bare Cu(111), C atom (bonded to 3 H and Al, and to Cu of the surface) of intact adsorbed AlMe3, coverage 1.14 per nm² | r²SCAN+rVV10 | minimum C–H bond length 1.09 Å | maximum C–H bond length 1.11 Å | C-Al bond distance 2.12 Å | adsorbate–surface C–Cu bond length 2.18 Å | height above the topmost non-hydrogen atom of the adsorbate-free surface 2.3 Å
Si0.5Ge0.5(100)-(2×1), with one H on each dimer atom, C atom (in C5H9N2, which has no bond to the surface; bonded to 3 H and N; one of 2 alike) of reacted 1,3-dimethylimidazol-2-ylidene (turned into C5H9N2 (with H from the slab, with no bond to the surface)), coverage 0.82 per nm² | r²SCAN+rVV10 (remark: one random arrangement of the alloy; other products may be lower) | minimum C–H bond length 1.09 Å | maximum C–H bond length 1.10 Å | C-N bond distance 1.44 Å | height above the topmost non-hydrogen atom of the adsorbate-free surface 2.2 Å
α-cristobalite SiO$_{2}$(101) surface with 4.9 single silanol groups per nm², C atom (in C6H14NSi; bonded to 2 H, N and C; one of 2 alike) of the adsorbed product of the step O-H* + SiMe3(NC4H8) → O-SiMe2(NC4H8)* + CH4, surface concentration Γ = 0.61 nm⁻² | r²SCAN+rVV10 (remark: the product may have lower forms) | minimum C–H bond length 1.09 Å | maximum C–H bond length 1.10 Å | C-N bond distance 1.48 Å | bond distance R(C–C) 1.53 Å | height above the topmost non-hydrogen atom of the adsorbate-free surface 1.6 Å
Mo(110) (clean surface), C atom (bonded to 3 H and C) of intact adsorbed MeCHO, surface concentration Γ = 0.89 nm⁻² | r²SCAN+rVV10 | minimum C–H bond length 1.09 Å | maximum C–H bond length 1.10 Å | bond distance R(C–C) 1.52 Å | height above the topmost non-hydrogen atom of the adsorbate-free surface 3.0 Å
clean RuAl(110), C atom (in CH3; bonded to 3 H, and to Al and 2 Ru of the surface) of reacted GaMe3 (split into CH3Ga (on Ru), CH3 (on Ru) and CH3 (on Al and Ru)), surface concentration Γ = 1.00 nm⁻² | r²SCAN+rVV10 (remark: other products may be lower) | minimum C–H bond length 1.10 Å | maximum C–H bond length 1.13 Å | adsorbate–surface C–Al bond length 2.25 Å | length of the shortest bond from carbon to surface ruthenium 2.27 Å | d$_{max}$(C–Ru_surf) 2.29 Å | height above the topmost non-hydrogen atom of the adsorbate-free surface 1.7 Å
bare C54-TiSi2(001), C atom (bonded to 3 H and C) of intact adsorbed Pt(MeCp)Me3, coverage 0.64 per nm² | r²SCAN+rVV10 (remark: the thin slab distorts; the surface is metastable, as it has a lower form; partly dissociated, with a bond stretched by over 18%; at best metastable, as a reacted form is lower) | minimum C–H bond length 1.09 Å | maximum C–H bond length 1.10 Å | bond distance R(C–C) 1.49 Å | height above the topmost non-hydrogen atom of the adsorbate-free surface 3.0 Å
NH$_{2}$- and NH-covered beta-phase Si$_{3}$N$_{4}$(0001) (6.0 and 6.0 per nm², respectively), C atom (in C4H14HfN3; bonded to 3 H and N; one of 4 alike) of the adsorbed product of the step N-Hf(NMe2)3* + NH3 → N-Hf(NH2)(NMe2)2* + HNMe2 (earlier: Hf(NMe2)4 binds at N-H and loses NMe2 as HNMe2), surface concentration Γ = 0.67 nm⁻² | r²SCAN+rVV10 (remark: the product may have lower forms) | minimum C–H bond length 1.09 Å | maximum C–H bond length 1.10 Å | C-N bond distance 1.45 Å | height above the topmost non-hydrogen atom of the adsorbate-free surface 4.4 Å
InGaZnO$_{4}$ (amorphous, bare surface), C atom (bonded to 3 H and C; C-C 1.53 Å; 0.3 Å below the adsorbate-free surface's top heavy atom) of intact adsorbed GaEt3, surface concentration Γ = 0.86 nm⁻² | r²SCAN+rVV10 (remark: one small patch, and a learned potential made the glass; partly dissociated, with a bond stretched by over 18%; at best metastable, as a reacted form is lower) | minimum C–H bond length 1.09 Å | maximum C–H bond length 1.10 Å